Computed values

oxygen vacancy in TaN(001)/a-HfO2/TaN(001) stack (+4.8 O/nm²), 5.7 angstrom from the electrode's outer atomic plane at interface no. 1, inside non-crystalline HfO2, bonding partners 3 Hf, 8.0×10¹³ per square centimetre | HSE (remark: one site in one model; only metastable here; includes a wider rearrangement of the stack; not checked against measurements) | formation energy at the electrode's Fermi level (against O2 molecules) 6.10 eV | scavenging energy to move this site's O into the electrode (negative if favourable) (in a vacancy of N that the electrode already has) 4.56 eV | energy to move this site's O to the nearer interface (negative if favourable) 2.91 eV
Fe (single atom) / free-standing pristine 1L 1H-MoTe2 | rev-vdW-DF2 on r²SCAN+rVV10 geometries (remark: the same calculation in r2SCAN+rVV10 missed its lab check) | binding energy (at its deepest site, against the free atom, positive if bound) 3.73 eV | energy relative to the free atom (at the transition state for passing through) -0.67 eV
V_N at a (21-30) 180° domain wall in wurtzite AlN, IDB*, 1 kink/2½ cells, kinks shift with the DW step, ε_biaxial = -2% ⊥ polar axis, q = +1, 1 defect/81 Å² of DW | HSE06 on r²SCAN+rVV10 geometries (remark: not checked against measurements; uncorrected for its images' field, which can attract the wall) | barrier for the wall to step through the defect (easier direction) 0.749 eV | barrier for the wall to step through the defect (harder direction) 0.753 eV | highest overall climb for the wall to pass the defect (easier direction) 1.513 eV | highest overall climb for the wall to pass the defect (harder direction) 1.550 eV
reaction Ni(iPr-amd)2* → Ni(iPr-amd)* + iPr-amd* on Al/Ni-terminated NiAl(110) precovered with 0.6 iPr-amd per nm², 1.64 nm² cell, iPr-amd: N,N'-diisopropylacetamidinate | harmonic transition-state theory on rev-vdW-DF2 (remark: this method missed its lab check on clean surfaces' barriers; the barrier may be far too high, as the top wasn't joined to the reactant; no saddle, as the path falls straight to the products; may be too fast, as any rise to the separated fragments isn't counted) | log10 of the forward rate constant in s⁻¹ (200 °C) 5.5 | log10 of the forward rate constant in s⁻¹ (300 °C) 6.0 | log10 of the forward rate constant in s⁻¹ (400 °C) 6.4
beta-Si3N4, Cd-on-Si substitution (Cd_Si), total spin moment of 1 μB in the +1 charge state and 2 μB in the 0 charge state | DD-r²SCAN + one-dimensional multiphonon theory with HSE06 coupling (remark: the spin is unsure; a lower electronic state was found; one vibration describes it poorly; from an extrapolated curve; such values missed their lab check badly, and real capture can be far faster) | direct multiphonon capture cross-section at 300 K (hole capture at charge 0) 3.8e-21 cm²
amorphous InGaZnO4, O atom (of those within 4 Å) whose 1s level changes most at an O vacancy holding one H (charge +1) | LAK ΔSCF on r²SCAN geometries (remark: not checked against measurements; a learned potential made the glass; some sites aren't minima in HSE06; some sites include a lasting rearrangement of the glass) | scatter (1σ) of the core-level O 1s binding-energy shift (over 48 sites) 0.39 eV
H/Si(100), coverage 8.5 H nm⁻², adsorbed on the clean p(2×2) buckled-dimer reconstruction, 1.18 nm² supercell | RPBE//r²SCAN+rVV10 (remark: a rebuilt layer, which a real surface needn't reach; r2SCAN+rVV10 missed its lab check on level shifts) | shift of the vacuum level from the unmodified surface (against the potential deep in the slab) -0.32 eV
monoclinic HfO2 (P21/c), interstitial Hf, net spin 1 μB at charge +3 and 0 μB at charge +2 | DD-r²SCAN (remark: such values missed their lab check) | relaxation energy (charge +3, from the geometry of charge +2) 0.92 eV | Huang Rhys factor (charge +3, from the geometry of charge +2) 30 | effective phonon energy (charge +3, along the +3/+2 configuration coordinate) 24 meV | relaxation energy (charge +2, from the geometry of charge +3) 0.78 eV | Huang Rhys factor (charge +2, from the geometry of charge +3) 26 | effective phonon energy (charge +2, along the +3/+2 configuration coordinate) 22 meV
free-standing hexagonal BN monolayer with one B atom replaced by Re | dielectric-dependent range-separated hybrid r²SCAN (remark: the conduction band edge is a weakly bound state; such values missed their lab check) | transition level below conduction band (+1/0) 4.69 eV | transition level below conduction band (0/-1) 1.32 eV
loss of one Cl atom from adsorbed Al(CH3)2ClF to the surface, forming Al(CH3)2F* and Cl*, on Al-terminated Al3Ta(110) | rev-vdW-DF2 (remark: this method puts whole depositions too far uphill) | reaction energy (each species adsorbed separately) 0.02 eV
L12 TaRh3, r²SCAN geometry | r²SCAN with spin–orbit coupling + Boltzmann transport with a constant mean free path (remark: not checked against measurements) | transverse orbital magnetoresistance Δρ/ρ (averaged over three axes, with field times mean free path at 100 T nm) 0.30 % | transverse orbital magnetoresistance Δρ/ρ (averaged over three axes, with field times mean free path at 1000 T nm) 20 % | longitudinal orbital magnetoresistance Δρ/ρ (averaged over three axes, with field times mean free path at 100 T nm) 0.039 % | longitudinal orbital magnetoresistance Δρ/ρ (averaged over three axes, with field times mean free path at 1000 T nm) 1.1 %
fivefold-coordinated site on the α-AlF3 (01-12) surface, reaction Al* + 3 F* + CH3CN(g) → Al vacancy + AlF3(CH3CN)(g) at a top Al atom (originally bonded to 5 F), 1.92 nm² supercell | rev-vdW-DF2//r²SCAN+rVV10 (remark: not checked against measurements) | overall reaction energy per atom removed 3.41 eV
the gas-phase dissociative electron attachment e⁻ + HfPh(OMe)3 → Hf(OMe)3 + Ph⁻ | PBE0-D3(BJ)//ωB97X-D3(BJ) (remark: not checked against measurements) | thermochemical threshold energy at 0 K 2.80 eV
amorphous Ga2O3, Ga atom (bonded to 4 O at 1.86 to 1.88 Å), defect-free, quenched sample 4 | HSE06 on r²SCAN geometries (remark: such values missed their lab check; a learned potential made the glass) | quadrupole coupling C_Q of ⁷¹Ga -20.4 MHz
isolated neutral N–Ru atom pair, spin-polarized (unrestricted), lowest state found | scalar-relativistic r²SCAN | net number of unpaired spins (0.15 Å apart) 3 | net number of unpaired spins (0.2 Å apart) 1 | net number of unpaired spins (0.25 Å apart) 1 | net number of unpaired spins (0.3 Å apart) 1 | net number of unpaired spins (0.35 Å apart) 1 | net number of unpaired spins (0.4 Å apart) 1
CrB-type NbB | TASK (remark: not checked against measurements) | product ρλ of resistivity and mean free path (constant mean free path, along a) 19.1 ×10⁻¹⁶ Ω m² | product ρλ of resistivity and mean free path (constant mean free path, along b) 12.9 ×10⁻¹⁶ Ω m² | product ρλ of resistivity and mean free path (constant mean free path, along c) 12.6 ×10⁻¹⁶ Ω m² | product ρλ of resistivity and mean free path (constant mean free path, averaged over directions) 14.3 ×10⁻¹⁶ Ω m²
Si-doped wurtzite AlN with Si on 12.5% of cation sites and charge-compensating vacancies on 4.17% of cation sites, zero external stress, random alloy modelled by one Al40Si6N48 SQS, no domain walls | r²SCAN+rVV10 (remark: not checked against measurements) | elastic constant C11 389 GPa | elastic constant C12 132 GPa | elastic constant C13 101 GPa | elastic constant C33 363 GPa | elastic constant C44 117 GPa
Ir2Si (Pnma), geometry optimized at the r²SCAN level, axis convention b < a < c | GGA-PBEsol | product ρλ of resistivity and mean free path (constant mean free path, along a) 15.4 ×10⁻¹⁶ Ω m² | product ρλ of resistivity and mean free path (constant mean free path, along b) 15.8 ×10⁻¹⁶ Ω m² | product ρλ of resistivity and mean free path (constant mean free path, along c) 21.3 ×10⁻¹⁶ Ω m² | product ρλ of resistivity and mean free path (constant mean free path, from the conductivity's mean over directions) 17.1 ×10⁻¹⁶ Ω m²
F on O's site in amorphous In-Ga-Zn oxide (In:Ga:Zn = 5:1:6), at an O site originally bonded to In at 1.99 Å, In at 2.19 Å, In at 2.20 Å, In at 2.24 Å | DD-PBE0 (remark: a learned potential made the glass; not checked against measurements; one site in one model) | reaction energy of filling the O vacancy (negative if favourable) (from ½F2, charge 0 when empty and +1 when filled, Fermi level at the conduction band minimum) -3.00 eV | reaction energy of filling the O vacancy (negative if favourable) (from ½F2, charge +2 when empty and +1 when filled, Fermi level at the conduction band minimum) -3.60 eV
Al(CH3)3F* dissociation to Al(CH3)2F* + CH3* on Al3Ti(110)-Al | RPBE//rev-vdW-DF2 | activation barrier from the adsorbed reactant 0.31 eV
Sr atom dissolved interstitially in amorphous Al2O3, net charge +2, mean of the cells | r²SCAN (remark: not checked against measurements; a learned potential made the glass; a lower path may be missing) | barrier to migrate 10 Å from its lowest site 4.13 eV
CO* → C* + O* on Mo(321) | rev-vdW-DF2 | C-O distance in the transition state (breaking bond) 1.81 Å | magnitude of the transition state's imaginary frequency (rigid slab) 519 cm-1 | net Bader charge on the adsorbate in the transition state -1.70 e | zero-point correction to the forward barrier -0.04 eV
Si(OEt)4 adsorbed on Ru(0001), with a full layer of H in fcc hollows, coverage 0.99 per nm², intact | r²SCAN+rVV10 | deformation energy of the surface 0.01 eV | deformation energy of the adsorbate 0.09 eV | interaction energy of the deformed adsorbate and surface -1.03 eV | nonlocal dispersion term of the adsorption energy -0.81 eV
a free-standing (001) film of 4 cation layers cut from non-polar orthorhombic (Pbcn) Hf0.5Zr0.5O2, indexed on a 5.0 × 5.7 × 5.2 Å cell, Hf and Zr in alternate planes, bare | r²SCAN+rVV10 (remark: not checked against measurements) | mean bond length of O bound to 2 cations (at the surface) 1.97 Å | mean Bader charge of O bound to 2 cations (at the surface) -1.26 e | mean bond length of O bound to 3 cations (at the surface) 2.15 Å | mean Bader charge of O bound to 3 cations (at the surface) -1.37 e
fluorite-type PtIn2, r²SCAN geometry | HSE | ballistic conductance per area (across the (001) plane) 0.805 ×10¹⁵ S/m² | ballistic conductance per area (across the (110) plane) 0.771 ×10¹⁵ S/m² | ballistic conductance per area (across the (111) plane) 0.812 ×10¹⁵ S/m²
bare TiN(100) surface, trimethylaluminium adsorbed, surface cell area 1.16 nm² | r²SCAN+rVV10 | change in the cell's dipole moment on adsorption (positive if its positive end points outward) -0.21 e Å | change in work function on adsorption 0.29 eV | zero-point correction to the adsorption energy 0.08 eV | harmonic entropy of adsorption (250 °C, 1 bar) -213 J/(mol K)
zinc-blende GaAs (F-43m), Ti on Ga's site, charge +1, no free-carrier scattering, 1e20 defects/cm³ | HSE06 (partly with r²SCAN force constants) + T-matrix and Boltzmann transport (remark: the same calculation in r2SCAN missed its lab check on dopants that give free carriers; the defect's scattering is probably a little low; from a small supercell, whose images affect the defect strongly) | mean phonon-defect scattering rate (0.5 THz) 0.053 ns⁻¹ | mean phonon-defect scattering rate (1 THz) 1.1 ns⁻¹ | mean phonon-defect scattering rate (1.5 THz) 8.1 ns⁻¹ | mean phonon-defect scattering rate (2 THz) 37 ns⁻¹ | mean phonon-defect scattering rate (3 THz) 39 ns⁻¹ | mean phonon-defect scattering rate (4 THz) 4.9 ns⁻¹
amorphous SiCN:H with a hydrogen content of 21 at.% (simulation cell Si46N32C26H28), reaction Si-C + NH3 → Si-NH2 + H-C of one molecule with one Si-C bond, at one 1.91 Å bond picked for a low product, with the attacked Si bonded to 2 N and 2 C, and the leaving C to 1 H and 3 Si at angles of 84°, 114° and 122° to the bond, at the transition state | r²SCAN+rVV10 (remark: the glass is a bond-switching model) | Bader charge of the attacked Si 2.98 e | Bader charge of the leaving C -1.97 e | Bader charge of the molecule's N -1.54 e | Bader charge of the transferred H 0.49 e
aqueous etch step in which HF2⁻ breaks the Si-O bond of the Si(CH3)3-OSi(OH)3 cluster (a model for a silylated oxide or low-k layer), explicit solvation by 3 further H2O, 1 mol dm⁻³ etchant, by an associative mechanism | DLPNO-CCSD(T)/CBS//B3LYP-D4 plus ωB97M-V/SMD solvation (remark: this method missed its lab check) | Gibbs energy barrier at 25 °C (largest rise from the reactants or any minimum reached first) 93.0 kJ/mol | log10 of the Eyring rate per bond in s⁻¹ (25 °C, 1 mol/L of etchant) -3.5
free pair of neutral yttrium atoms, vs. E_cm, classical scattering on the repulsive part of V(r), lowest state found | scalar-relativistic ωB97M-V (remark: not checked against measurements) | momentum-transfer cross section (at 100 eV) 5.05 Å² | momentum-transfer cross section (at 300 eV) 3.13 Å² | momentum-transfer cross section (at 1000 eV) 1.64 Å² | momentum-transfer cross section (at 3000 eV) 0.850 Å²
gas-phase reaction Zr(NMe2)4 + H2S → Zr(NMe2)3(SH) + HNMe2 | ωB97M(2)//PBE0-D3(BJ) (remark: not checked against measurements) | reaction enthalpy at 298 K -47.5 kJ/mol
monoclinic ZrO2, Ru-on-Zr substitution (Ru_Zr), lowest formation energy configuration for each q | HSE (remark: not checked against measurements) | transition level above valence band (0/-1) 2.77 eV | pressure coefficient of the transition level's height above the valence band (0/-1) 9 meV/GPa | pressure coefficient of the transition level's depth below the conduction band (0/-1) -13 meV/GPa